First-principles data

Ti2LiO4 (space group No. 10) was studied in r2SCAN+U, where its avg. Bader vol. (Li) equals 3.3 Å3, its avg. Bader vol. (Ti) equals 7.3 Å3 and its avg. Bader vol. (O) equals 14.3 Å3. FeSi2 (space group No. 123) was studied in DFT-r2SCAN, where its avg. Bader vol. (Fe) equals 11.2 Å3 and its avg. Bader vol. (Si) equals 12.8 Å3. Within DFT-r2SCAN, Tc3Sc3Pa (space group No. 160) is found to have an avg. Bader vol. (Pa) of 23.2 Å3, an avg. Bader vol. (Sc) of 11.7 Å3 and an avg. Bader vol. (Tc) of 25.4 Å3. BaLi2SiS4 (space group No. 121) was studied in DFT-r2SCAN, where its avg. Bader vol. (Li) equals 4.0 Å3, its avg. Bader vol. (Ba) equals 26.2 Å3, its avg. Bader vol. (Si) equals 5.6 Å3 and its avg. Bader vol. (S) equals 34.1 Å3. SrRhTeO6 (space group P312) was studied in DFT-r2SCAN, where its avg. Bader vol. (Sr) equals 17.8 Å3, its avg. Bader vol. (Rh) equals 11.1 Å3, its avg. Bader vol. (Te) equals 8.8 Å3 and its avg. Bader vol. (O) equals 14.9 Å3. Pd3Te8 (space group No. 148) was studied in r2SCAN+rVV10, where its avg. Bader vol. (Pd) equals 18.6 Å3 and its avg. Bader vol. (Te) equals 27.6 Å3. Within DFT-r2SCAN, AgCu3Y4 (space group No. 47) is found to have an avg. Bader vol. (Y) of 16.9 Å3, an avg. Bader vol. (Cu) of 25.5 Å3 and an avg. Bader vol. (Ag) of 28.6 Å3. Within r2SCAN+rVV10, PbNaSI (space group No. 160) is found to have an avg. Bader vol. (Na) of 9.7 Å3, an avg. Bader vol. (Pb) of 26.2 Å3, an avg. Bader vol. (S) of 34.4 Å3 and an avg. Bader vol. (I) of 46.7 Å3.